Relaxed structures from a DFT study of these cases:
- interstitial O in NbC (Fm-3m)
- a neutral C vacancy in NbC (Fm-3m)
- O trapped at a vacancy of C in NbC (Fm-3m)
- a neutral Nb vacancy in NbC (Fm-3m)
- O trapped at a vacancy of Nb in NbC (Fm-3m)
- O migration by the interstitial mechanism in NbC (Fm-3m); at rest O takes a site of C and pushes that atom out

They can include metastable forms, forms that only their symmetry keeps from distorting, and reference structures, such as a clean host or a free molecule. Many lattices were held, and may come from another functional. Learned potentials proposed many of the starting structures, and made any amorphous part.

A supercell (64 C, 64 Nb and 1 O atoms), relaxed in r2SCAN:
129
Lattice="0 9.015 9.015 9.015 0 9.015 9.015 9.015 0" pbc="T T T"
Nb 2.247 2.26 0.018
C 4.613 4.581 2.149
C 6.77 6.77 2.242
Nb 6.781 9.011 2.266
C 9.02 9.018 2.261
C 2.41 2.269 2.421
C 3.36 2.908 3.391
C 4.33 2.269 4.349
Nb 4.597 4.551 4.429
Nb 6.744 2.247 4.515
C 6.734 4.502 4.488
Nb 8.97 4.516 4.514
C 9.003 6.742 4.513
C 4.491 6.762 4.505
Nb 6.746 6.761 4.491
Nb 11.269 6.793 4.507
Nb 4.501 9.019 4.517
C 6.742 9.01 4.503
Nb 8.966 8.96 4.517
C 11.238 8.961 4.541
Nb 6.755 11.257 4.522
C 8.947 11.26 4.542
O 2.095 4.697 4.67
Nb 11.059 11.01 4.719
Nb 6.747 0.022 6.736
C 6.738 2.258 6.747
C 4.478 4.506 6.724
Nb 4.492 6.715 6.707
Nb 6.756 9.017 6.745
C 6.743 11.264 6.748
Nb 9.014 2.26 6.767
Nb 6.74 4.485 6.764
C 9.002 4.5 6.774
Nb 11.261 4.512 6.783
Nb 9.003 6.736 6.764
C 11.263 6.743 6.773
C 2.243 6.771 6.77
C 6.757 6.754 6.762
Nb 2.252 9.025 6.795
C 4.504 9.006 6.753
C 8.995 8.988 6.783
Nb 11.267 8.961 6.827
C 13.514 9.014 6.759
Nb 8.995 11.296 6.784
C 11.234 11.258 6.831
Nb 13.488 11.295 6.763
Nb 6.757 13.517 6.766
C 9.002 13.536 6.771
Nb 11.25 13.538 6.899
C 4.542 11.249 8.938
Nb 9.005 0.023 9.019
Nb 6.785 2.257 8.988
C 9.029 2.255 9.038
C 6.766 4.502 9.011
Nb 9.041 4.482 9.04
C 11.288 4.506 9.042
Nb 13.522 4.538 9.02
C 4.515 6.748 9.01
Nb 6.759 6.744 9.02
Nb 11.283 6.75 9.031
Nb 2.263 6.767 9.029
C 9.014 6.757 9.02
C 13.534 6.77 9.005
Nb 15.777 6.77 9.014
C 2.261 9.019 9.025
Nb 4.532 8.965 8.971
C 6.778 8.995 9.001
Nb 9.001 9.017 9.016
C 11.273 9.011 9.036
Nb 13.541 9.011 8.996
C 15.78 9.021 9.011
Nb 6.821 11.284 8.953
C 9.031 11.261 9.035
Nb 11.255 11.27 9.018
C 13.531 11.267 9.001
C 6.781 13.537 8.994
Nb 9.04 13.516 9.02
C 11.275 13.526 9.037
Nb 13.505 13.532 9.02
C 9.014 15.788 9.022
Nb 4.747 11.123 11.039
Nb 11.328 4.559 11.194
C 4.534 8.986 11.245
C 6.844 11.249 11.233
Nb 11.28 13.517 11.244
Nb 6.769 13.553 11.237
Nb 11.253 18.008 11.248
Nb 6.767 4.513 11.259
C 9.05 4.505 11.301
C 6.767 6.748 11.262
Nb 9.068 6.712 11.292
C 11.271 6.764 11.284
Nb 13.492 6.796 11.299
Nb 6.804 8.969 11.281
C 9.027 9.007 11.272
Nb 11.261 9.017 11.261
C 13.533 9.025 11.256
Nb 13.544 11.25 11.253
Nb 8.998 11.287 11.283
C 11.281 11.274 11.285
C 15.79 11.268 11.262
Nb 18.025 11.298 11.297
C 9.028 13.528 11.277
C 13.532 13.521 11.26
Nb 9.051 15.764 11.271
C 11.271 15.774 11.274
Nb 13.494 15.807 11.302
Nb 6.748 6.779 13.515
C 9.007 6.766 13.533
Nb 11.252 6.916 13.539
C 6.754 9.018 13.517
Nb 8.998 9.018 13.532
C 11.255 9.038 13.538
Nb 11.272 11.222 13.523
C 8.991 11.273 13.532
C 13.508 11.275 13.509
C 11.252 13.519 13.538
Nb 13.567 13.516 13.507
C 15.755 13.525 13.518
Nb 17.876 13.543 13.538
C 13.516 15.771 13.52
Nb 13.528 18.014 13.538
Nb 13.526 15.773 15.739
C 9.005 9.024 15.788
C 11.259 11.273 15.799
Nb 13.51 11.28 15.792
C 13.513 13.526 15.763
C 15.768 15.787 15.778
Nb 18.025 15.772 15.775

A supercell (64 C, 64 Nb and 1 O atoms), relaxed in r2SCAN:
129
Lattice="0 9.015 9.015 9.015 0 9.015 9.015 9.015 0" pbc="T T T"
Nb 0.006 0.003 0.002
C 4.585 4.596 2.127
C 2.317 2.299 2.299
Nb 6.767 4.519 2.257
C 6.758 6.763 2.25
Nb 6.771 9.013 2.255
C 9.02 9.023 2.261
C 3.075 3.134 3.134
Nb 4.423 4.345 4.344
Nb 6.767 2.257 4.519
C 6.679 4.482 4.482
Nb 9.023 4.521 4.52
C 4.48 6.715 4.496
Nb 6.721 6.729 4.504
C 8.993 6.751 4.503
Nb 11.267 6.785 4.505
C 6.748 9.006 4.504
Nb 8.965 8.973 4.514
C 11.262 8.977 4.528
Nb 6.788 11.273 4.507
C 9.02 11.271 4.522
C 4.585 2.128 4.595
Nb 11.186 11.053 4.673
O 2.148 4.755 4.756
C 4.48 4.497 6.714
Nb 6.722 4.504 6.728
Nb 4.484 6.716 6.716
Nb 9.007 6.748 6.747
C 6.758 2.251 6.762
C 8.993 4.503 6.751
Nb 11.266 4.507 6.783
Nb 0.006 6.753 6.753
C 2.246 6.778 6.778
C 6.751 6.756 6.755
C 11.265 6.752 6.752
Nb 2.254 9.034 6.788
C 4.51 9.008 6.755
Nb 6.755 9.005 6.753
C 9 9.002 6.771
Nb 11.282 8.976 6.81
C 13.532 8.997 6.773
C 6.758 11.261 6.755
Nb 9.035 11.295 6.764
C 11.255 11.258 6.815
Nb 13.491 11.289 6.779
C 9.011 13.529 6.768
Nb 11.261 13.537 6.922
Nb 6.77 2.254 9.013
C 9.02 2.262 9.022
C 6.749 4.505 9.005
Nb 8.965 4.514 8.973
C 11.262 4.528 8.976
Nb 2.252 6.79 9.035
C 4.51 6.756 9.008
Nb 6.757 6.755 9.003
C 9 6.771 9.002
Nb 11.28 6.811 8.977
C 13.531 6.774 8.996
C 2.262 9.023 9.022
Nb 4.511 8.981 8.98
C 6.771 9.006 9.005
Nb 9.014 9.011 9.009
C 11.271 9.028 9.027
Nb 13.525 9.017 9.017
C 15.781 9.016 9.015
C 4.53 11.258 8.989
Nb 6.785 11.276 8.988
C 9.02 11.27 9.021
Nb 11.265 11.254 9.025
C 13.533 11.268 9.021
Nb 4.546 13.539 9.023
C 6.773 13.529 8.998
Nb 9.001 13.527 9.016
C 11.271 13.531 9.044
Nb 13.537 13.53 9.049
C 9.009 15.786 9.021
Nb 11.186 4.672 11.051
Nb 4.694 11.17 11.169
Nb 11.258 13.53 11.231
Nb 11.265 17.998 11.248
Nb 6.787 4.509 11.272
C 9.02 4.524 11.269
C 6.758 6.756 11.261
Nb 9.036 6.764 11.294
C 11.253 6.816 11.257
Nb 13.491 6.779 11.288
C 4.53 8.99 11.257
Nb 6.786 8.989 11.275
C 9.02 9.022 11.269
Nb 11.264 9.026 11.254
C 13.533 9.021 11.267
C 6.828 11.251 11.25
Nb 9.004 11.272 11.27
C 11.278 11.282 11.282
Nb 13.554 11.266 11.265
C 15.781 11.266 11.266
Nb 17.982 11.268 11.266
C 9.012 13.53 11.274
C 13.528 13.524 11.265
Nb 9.035 15.782 11.273
C 11.268 15.782 11.275
Nb 13.504 15.788 11.284
C 9.01 6.768 13.528
Nb 11.262 6.921 13.536
Nb 4.546 9.024 13.538
C 6.773 8.999 13.528
Nb 9.001 9.015 13.528
C 11.271 9.044 13.53
Nb 13.536 9.05 13.529
Nb 11.257 11.23 13.531
C 9.011 11.274 13.53
C 13.527 11.266 13.524
C 11.258 13.527 13.527
Nb 13.556 13.495 13.495
C 15.767 13.515 13.515
Nb 17.903 13.538 13.537
C 13.521 15.758 13.517
Nb 15.779 15.764 13.527
Nb 13.521 15.75 15.75
C 9.009 9.022 15.785
Nb 9.034 11.273 15.783
C 11.268 11.275 15.782
Nb 13.505 11.285 15.787
C 13.52 13.518 15.758
Nb 15.78 13.527 15.763
C 15.774 15.779 15.778
Nb 15.775 18.019 15.778
Nb 11.266 11.249 17.997
Nb 15.777 15.779 18.018

A supercell (64 C, 64 Nb and 1 O atoms), relaxed in r2SCAN:
129
Lattice="0 9.015 9.015 9.015 0 9.015 9.015 9.015 0" pbc="T T T"
Nb 4.58 4.579 0.019
Nb 6.687 6.685 0.002
Nb 8.748 8.747 0.165
O 2.268 2.266 2.208
C 4.511 4.51 2.268
Nb 6.772 4.51 2.266
C 6.741 6.74 2.282
Nb 8.992 6.713 2.3
Nb 4.512 6.771 2.266
Nb 6.714 8.991 2.3
C 8.995 8.994 2.291
Nb 4.47 0.028 4.48
Nb 6.769 2.234 4.55
C 4.509 2.257 4.496
Nb 0.03 4.468 4.481
C 2.259 4.507 4.496
Nb 4.492 4.491 4.502
C 6.768 4.505 4.521
Nb 2.235 6.768 4.55
C 4.507 6.767 4.521
Nb 6.769 6.768 4.525
C 9.007 6.75 4.529
Nb 11.259 6.77 4.511
C 6.751 9.006 4.529
Nb 9.043 9.042 4.467
C 11.265 9.031 4.5
Nb 6.771 11.258 4.511
C 9.032 11.263 4.5
Nb 11.28 11.279 4.636
Nb 4.543 11.289 6.746
C 6.785 2.246 6.767
Nb 4.498 2.263 6.756
Nb 2.264 4.497 6.756
C 4.522 4.521 6.766
Nb 6.769 4.495 6.777
C 9.024 4.497 6.76
C 2.248 6.784 6.767
Nb 4.497 6.768 6.776
C 6.757 6.755 6.771
Nb 9.015 6.779 6.76
C 11.266 6.788 6.753
Nb 13.516 6.771 6.753
C 4.499 9.022 6.76
Nb 6.781 9.014 6.76
C 9.005 9.004 6.769
Nb 11.249 9.031 6.759
C 13.515 9.021 6.756
Nb 9.032 11.247 6.759
C 6.79 11.264 6.753
C 11.28 11.279 6.761
Nb 6.772 13.515 6.753
C 9.022 13.514 6.755
Nb 6.752 2.263 8.99
Nb 4.524 4.523 9.019
C 6.776 4.494 9.011
Nb 9.021 4.5 9.021
C 11.3 4.61 9.02
Nb 6.739 6.737 9.021
C 9.005 6.746 9.014
Nb 2.264 6.751 8.99
C 4.495 6.774 9.011
Nb 11.281 6.768 8.999
C 13.502 6.788 9.014
Nb 4.501 9.02 9.021
C 6.748 9.004 9.014
Nb 9.006 9.005 9.046
C 11.253 9.033 9.015
Nb 13.528 9.012 9.02
C 15.683 8.978 9.031
C 4.612 11.299 9.02
Nb 6.769 11.279 8.999
C 9.034 11.252 9.015
Nb 11.275 11.274 8.988
C 13.537 11.275 9.013
C 6.789 13.501 9.014
Nb 9.014 13.527 9.019
C 11.277 13.536 9.013
C 8.979 15.682 9.031
C 9.186 2.105 9.057
C 2.106 9.185 9.057
Nb 6.776 4.509 11.258
C 9.034 4.48 11.259
Nb 11.274 4.655 11.271
Nb 9.005 6.744 11.272
Nb 4.51 6.775 11.258
C 6.755 6.754 11.268
C 11.267 6.77 11.281
C 4.481 9.032 11.259
Nb 6.745 9.004 11.272
C 9.006 9.005 11.271
Nb 11.267 8.972 11.268
C 13.501 9.02 11.284
Nb 4.657 11.272 11.271
C 6.771 11.266 11.281
Nb 8.973 11.265 11.268
C 11.273 11.271 11.268
Nb 13.578 11.267 11.267
C 15.766 11.259 11.264
Nb 17.874 11.264 11.298
C 9.021 13.5 11.284
C 13.529 13.528 11.267
Nb 11.268 13.576 11.267
C 11.26 15.765 11.264
Nb 11.266 17.873 11.298
Nb 6.768 6.767 13.507
C 9.005 6.755 13.523
C 6.756 9.003 13.523
Nb 9.028 9.027 13.499
C 11.266 9.019 13.526
Nb 13.493 9.036 13.543
C 9.02 11.265 13.526
Nb 11.281 11.279 13.536
C 13.532 11.276 13.518
Nb 9.037 13.491 13.543
C 11.277 13.531 13.518
Nb 13.516 13.515 13.504
C 15.78 13.521 13.517
C 13.522 15.778 13.517
C 8.92 8.919 15.721
C 11.377 11.375 15.727
Nb 9.01 6.761 15.756
Nb 6.763 9.009 15.756
Nb 11.218 9.081 15.753
Nb 9.083 11.217 15.753
Nb 11.291 13.556 15.761
C 13.559 13.557 15.755
C 15.762 15.761 15.768
C 10.123 10.121 17.526
Nb 11.547 11.545 17.941

A supercell (63 C, 64 Nb and 1 O atoms), relaxed in r2SCAN:
128
Lattice="0 9.015 9.015 9.015 0 9.015 9.015 9.015 0" pbc="T T T"
Nb 0.024 0.024 0.024
Nb 4.494 4.494 0.026
O 2.252 2.253 2.254
C 4.498 4.498 2.253
Nb 6.763 4.501 2.264
Nb 4.5 6.763 2.264
C 6.761 6.761 2.254
C 9.024 9.024 2.255
Nb 4.494 0.025 4.494
C 4.497 2.252 4.498
Nb 6.763 2.264 4.501
Nb 0.026 4.494 4.494
C 2.252 4.498 4.498
Nb 4.483 4.483 4.484
C 6.764 4.51 4.51
Nb 2.264 6.763 4.501
C 4.51 6.764 4.51
Nb 6.752 6.753 4.526
C 9.012 6.759 4.511
C 6.759 9.012 4.511
Nb 9.027 9.028 4.482
C 11.268 9.024 4.498
C 9.024 11.268 4.498
Nb 11.264 11.265 4.648
Nb 4.5 2.264 6.763
C 6.761 2.253 6.761
Nb 2.264 4.5 6.764
C 4.509 4.51 6.764
Nb 6.753 4.525 6.753
C 9.012 4.51 6.76
C 2.253 6.761 6.761
Nb 4.525 6.753 6.753
C 6.762 6.762 6.763
Nb 8.998 6.77 6.771
C 11.268 6.761 6.761
C 4.51 9.012 6.76
Nb 6.77 8.998 6.771
C 9.013 9.013 6.763
Nb 11.26 9.021 6.754
C 13.525 9.012 6.763
C 6.761 11.268 6.761
Nb 9.021 11.261 6.754
C 11.269 11.269 6.769
C 9.012 13.525 6.763
C 9.024 2.254 9.025
C 6.759 4.51 9.012
Nb 9.027 4.481 9.029
C 11.268 4.498 9.024
C 4.51 6.759 9.012
Nb 6.771 6.77 8.998
C 9.013 6.763 9.013
Nb 11.26 6.753 9.021
C 13.525 6.762 9.012
C 2.255 9.024 9.025
Nb 4.481 9.028 9.029
C 6.763 9.013 9.013
Nb 9.031 9.031 9.031
C 11.269 9.013 9.013
Nb 13.507 9.014 9.015
C 15.773 9.012 9.013
C 4.498 11.268 9.024
Nb 6.753 11.26 9.021
C 9.013 11.269 9.013
Nb 11.272 11.272 8.97
C 13.523 11.268 9.014
Nb 15.774 11.258 9.022
C 6.762 13.525 9.012
Nb 9.014 13.507 9.015
C 11.268 13.523 9.014
Nb 13.523 13.523 9.03
C 9.012 15.773 9.013
Nb 11.258 15.774 9.022
C 9.024 4.498 11.269
Nb 11.265 4.648 11.265
C 6.761 6.761 11.269
Nb 9.021 6.753 11.261
C 11.269 6.769 11.269
C 4.498 9.024 11.269
Nb 6.753 9.021 11.261
C 9.013 9.013 11.269
Nb 11.272 8.969 11.272
C 13.523 9.014 11.269
Nb 15.774 9.021 11.258
Nb 4.647 11.265 11.265
C 6.768 11.269 11.269
Nb 8.969 11.272 11.272
C 11.268 11.268 11.269
Nb 13.568 11.265 11.266
C 15.768 11.268 11.268
Nb 17.889 11.272 11.273
C 9.014 13.523 11.269
C 13.524 13.524 11.268
Nb 15.784 13.516 11.277
Nb 11.265 13.567 11.266
Nb 9.022 15.774 11.258
C 11.268 15.768 11.268
Nb 13.516 15.784 11.277
Nb 11.272 17.889 11.273
C 9.012 6.762 13.525
C 6.762 9.012 13.525
Nb 9.014 9.014 13.508
C 11.268 9.014 13.523
Nb 13.523 9.029 13.523
C 9.014 11.268 13.523
C 13.524 11.268 13.524
Nb 15.784 11.276 13.517
Nb 9.03 13.523 13.523
C 11.268 13.524 13.524
Nb 13.505 13.506 13.506
C 15.774 13.524 13.525
Nb 11.277 15.784 13.516
C 13.524 15.774 13.525
Nb 15.766 15.767 13.54
Nb 11.265 11.265 13.568
C 9.012 9.012 15.774
Nb 11.258 9.021 15.774
Nb 9.021 11.258 15.774
C 11.268 11.268 15.769
Nb 13.516 11.276 15.784
Nb 11.276 13.516 15.784
C 13.524 13.524 15.775
Nb 15.767 13.539 15.767
Nb 13.539 15.766 15.767
C 15.775 15.775 15.775
Nb 18.011 15.784 15.784
Nb 15.784 18.012 15.784
Nb 11.272 11.272 17.889
Nb 15.784 15.784 18.012

A supercell (64 C, 63 Nb and 1 O atoms), relaxed in r2SCAN:
128
Lattice="0 9.015 9.015 9.015 0 9.015 9.015 9.015 0" pbc="T T T"
Nb 2.205 2.211 0.027
Nb 4.508 4.484 0.029
O 9.375 8.643 1.206
C 2.238 2.243 2.247
C 6.77 6.776 2.247
C 4.511 4.507 2.251
C 8.922 9.108 2.347
Nb 2.272 2.241 4.469
C 4.509 2.251 4.51
Nb 6.748 2.259 4.522
C 2.253 4.512 4.51
Nb 4.503 4.531 4.481
C 6.761 4.505 4.508
C 4.502 6.762 4.506
Nb 6.783 6.752 4.486
C 9.012 6.754 4.501
Nb 11.242 6.776 4.523
C 6.751 9.017 4.507
Nb 8.994 9.041 4.473
C 11.275 9.017 4.505
C 9.012 11.278 4.511
Nb 9.023 4.465 4.563
Nb 4.512 8.994 4.561
Nb 13.555 8.99 4.566
Nb 9.019 13.51 4.561
Nb 2.284 4.482 6.745
Nb 4.529 6.747 6.745
C 9.024 9.007 6.745
Nb 9.018 2.193 6.835
Nb 4.51 2.261 6.764
C 6.766 2.25 6.776
C 4.511 4.501 6.763
Nb 6.739 4.529 6.759
C 9.016 4.502 6.769
C 2.252 6.763 6.761
C 6.763 6.753 6.755
Nb 9.003 6.781 6.765
C 11.27 6.758 6.753
C 4.511 9.016 6.756
Nb 6.797 8.989 6.762
Nb 11.246 9.032 6.775
C 13.523 9.014 6.769
Nb 9.019 11.232 6.77
C 6.757 11.274 6.756
C 11.275 11.268 6.754
C 9.017 13.514 6.757
Nb 6.822 2.197 9.016
C 9.015 2.289 9.04
C 6.761 4.506 9.017
C 11.268 4.503 9.013
Nb 9.012 4.564 8.98
Nb 2.28 6.753 8.969
C 4.513 6.758 9.014
Nb 6.753 6.777 9.031
C 9.019 6.773 9.012
Nb 11.273 6.769 8.992
C 13.526 6.76 9.018
Nb 15.801 6.81 9.024
C 2.406 9.024 8.964
Nb 4.583 9.038 8.954
C 6.789 9.012 9.013
C 11.253 9.008 9.011
Nb 13.469 9.041 8.981
C 15.739 9.012 9.037
Nb 6.785 11.247 9.007
C 9.016 11.24 9.011
C 4.512 11.269 9.012
Nb 11.248 11.262 9.046
C 13.525 11.268 9.015
C 6.759 13.516 9.014
Nb 9.012 13.456 8.963
C 11.272 13.516 9.014
Nb 13.528 13.493 9.041
C 9.003 15.618 8.958
Nb 9.014 9.004 9.057
Nb 2.299 8.994 11.201
Nb 9.028 15.731 11.205
Nb 8.991 2.393 11.257
C 9.013 4.542 11.269
Nb 11.257 4.526 11.273
Nb 9.022 6.722 11.26
C 6.756 6.766 11.274
C 11.267 6.763 11.273
Nb 13.51 6.761 11.271
C 4.492 9.015 11.275
Nb 6.728 9.036 11.254
C 9.011 9.015 11.26
Nb 11.309 8.998 11.256
C 13.488 9.013 11.271
Nb 15.629 9.06 11.262
Nb 4.505 11.256 11.268
C 6.755 11.274 11.274
Nb 9.015 11.296 11.253
C 11.264 11.27 11.277
Nb 13.51 11.279 11.27
C 15.756 11.287 11.273
Nb 6.786 13.504 11.271
C 9.012 13.538 11.273
Nb 11.243 13.546 11.278
C 13.518 13.529 11.267
Nb 15.778 13.511 11.276
C 11.267 15.776 11.255
Nb 13.505 15.788 11.283
Nb 8.988 9.05 13.44
Nb 6.784 6.757 13.518
C 9.014 6.77 13.525
C 6.763 9.018 13.531
C 11.259 9.016 13.528
C 9.013 11.264 13.534
Nb 11.276 11.256 13.499
C 13.514 11.273 13.528
Nb 15.756 11.284 13.532
C 11.264 13.523 13.527
Nb 13.511 13.549 13.5
C 15.772 13.529 13.528
C 13.518 15.782 13.525
Nb 11.243 6.776 13.551
C 9.018 9.01 15.743
Nb 11.195 9.028 15.845
C 11.266 11.263 15.784
Nb 13.518 11.28 15.779
Nb 11.292 13.502 15.776
C 13.521 13.521 15.782
Nb 15.746 13.547 15.773
Nb 13.534 15.767 15.772
C 15.783 15.781 15.789
Nb 18.018 15.839 15.843
Nb 15.84 18.009 15.844

A supercell (64 C, 63 Nb and 1 O atoms), relaxed in r2SCAN:
128
Lattice="0 9.015 9.015 9.015 0 9.015 9.015 9.015 0" pbc="T T T"
Nb 4.529 4.53 0.002
C 9.024 9.03 1.825
C 2.254 2.247 2.247
C 4.509 4.506 2.257
C 6.761 6.76 2.255
Nb 11.222 9.012 2.351
C 4.509 2.257 4.506
Nb 0.015 4.515 4.516
C 2.255 4.506 4.506
Nb 4.494 4.513 4.512
C 6.761 4.507 4.508
Nb 9.03 4.518 4.519
Nb 2.26 6.76 4.507
C 4.515 6.757 4.505
Nb 6.763 6.776 4.487
C 9.012 6.768 4.502
Nb 4.535 9.011 4.517
C 6.766 9.016 4.511
Nb 8.992 9.013 4.541
C 11.261 9.017 4.489
Nb 13.544 9.015 4.532
Nb 6.761 11.263 4.516
C 9.012 11.271 4.511
Nb 11.262 11.264 4.498
Nb 6.771 9.026 6.744
C 9.026 9.008 6.734
Nb 11.272 9.017 6.688
Nb 9.03 11.26 6.739
C 6.761 2.256 6.759
Nb 2.26 4.506 6.76
C 4.515 4.506 6.757
Nb 6.762 4.489 6.775
C 9.012 4.502 6.769
Nb 0.01 6.804 6.804
C 2.253 6.767 6.768
Nb 4.501 6.789 6.789
C 6.761 6.75 6.751
Nb 9.025 6.751 6.75
C 11.277 6.753 6.753
Nb 13.529 6.785 6.786
C 4.503 9.012 6.766
C 13.538 9.013 6.774
Nb 4.474 11.239 6.799
Nb 13.522 11.244 6.789
C 6.758 11.274 6.757
C 11.279 11.268 6.757
Nb 6.755 13.517 6.772
C 9.016 13.52 6.759
C 9.025 1.824 9.029
Nb 11.222 2.352 9.013
Nb 4.535 4.516 9.012
C 6.766 4.511 9.016
Nb 8.992 4.542 9.012
C 11.261 4.488 9.017
Nb 6.771 6.743 9.028
C 9.026 6.734 9.008
Nb 11.273 6.688 9.017
C 4.502 6.766 9.012
C 13.539 6.773 9.013
O 2.421 9 9.001
Nb 4.641 9.002 9.002
C 6.789 9.004 9.004
Nb 9 9.022 9.023
C 11.304 9.01 9.011
Nb 13.46 9.008 9.008
C 16.21 9.033 9.034
C 9.03 11.243 9.007
C 4.485 11.256 9.016
Nb 6.775 11.266 9.012
Nb 11.289 11.321 9.017
C 13.52 11.266 9.018
Nb 15.726 11.312 9.015
C 6.761 13.516 9.017
Nb 8.985 13.464 9.013
C 11.262 13.535 9.013
C 9.029 15.717 9.006
Nb 11.196 15.676 9.009
Nb 6.826 15.772 9.017
C 17.489 9.57 9.57
Nb 4.474 6.8 11.238
Nb 13.522 6.789 11.245
C 9.03 9.007 11.243
Nb 4.497 11.231 11.231
Nb 9.038 15.772 11.232
Nb 6.761 4.515 11.263
C 9.012 4.511 11.271
Nb 11.261 4.498 11.263
Nb 9.03 6.737 11.261
C 6.758 6.757 11.273
C 11.279 6.756 11.268
C 4.485 9.016 11.255
Nb 6.776 9.014 11.265
Nb 11.29 9.016 11.323
C 13.52 9.018 11.266
Nb 15.725 9.017 11.312
C 6.757 11.272 11.272
Nb 9.007 11.274 11.272
C 11.269 11.271 11.272
Nb 13.527 11.253 11.252
C 15.764 11.283 11.283
Nb 18.023 11.322 11.321
Nb 6.771 13.526 11.261
C 9.012 13.518 11.269
Nb 11.255 13.536 11.265
C 13.519 13.524 11.279
C 11.263 15.791 11.253
Nb 6.755 6.773 13.515
C 9.016 6.759 13.52
C 6.76 9.017 13.516
Nb 8.985 9.014 13.463
C 11.262 9.013 13.535
Nb 6.77 11.259 13.527
C 9.012 11.269 13.518
Nb 11.256 11.266 13.534
C 13.519 11.279 13.524
C 11.267 13.524 13.524
Nb 13.503 13.53 13.527
C 15.768 13.527 13.527
Nb 11.274 15.787 13.505
C 13.524 15.776 13.524
C 9.028 9.006 15.717
Nb 11.196 9.009 15.676
Nb 6.826 9.015 15.772
Nb 9.038 11.232 15.772
C 11.263 11.252 15.791
Nb 11.274 13.504 15.787
C 13.524 13.524 15.776
C 15.787 15.781 15.781
